First-principles data

ωB97X-D3(BJ) run on gaseous CF3C≡CH⁻, doublet, anion of: 3,3,3-trifluoropropyne (remark: the ion is at best metastable) finished: q_Hirshfeld(CH group) = -0.35 e, algebraically smallest Hirshfeld (stockholder) charge on an individual C atom not attached to H = -0.37 e, maximum Hirshfeld charge q of an individual C atom lacking a bond to H = 0.14 e, partial charge per F atom (Hirshfeld) = -0.14 e, spin population (Hirshfeld) of the CH moiety = 0.54, lowest Hirshfeld spin population on one C atom that bears no H = 0.09
ωB97X-D3(BJ) run on gaseous HCNH⁺, singlet, cation of: iminomethyl radical finished: q_Hirshfeld(CH group) = 0.62 e, q_Hirshfeld(NH group) = 0.38 e